DFT results

hexagonal Ti$_{5}$Si$_{3}$ (pentatitanium trisilicide) (P6$_{3}$/mcm, No. 193), Cu diffusing by the vacancy mechanism, on the Ti sublattice, in a pair with one Ti vacancy | r2SCAN | magnetic moment of the copper atom in the minimum-energy configuration 0.01 Bohr magnetons | defect relaxation volume in the ground state -11.0 Å³ | shortest Cu–Si interatomic distance in the most stable configuration 2.56 Å | shortest Cu–Ti interatomic distance in the most stable configuration 2.59 Å
hexagonal Ti (titanium) (P6$_{3}$/mmc, No. 194), substitutional Cu impurity | r2SCAN | local magnetic moment on Cu 0.0 Bohr magnetons | relaxation volume ΔV$_{rel}$ -6.4 Å³ | minimum Cu-Ti distance 2.82 Å